1. ZrN (Fm-3m), S trapped at a vacancy of Zr, S next to 1 N: r2SCAN d_min(S-N) 1.69 Å, off-center displacement of S from the vacancy at the nearest ideal Zr site 1.00 Å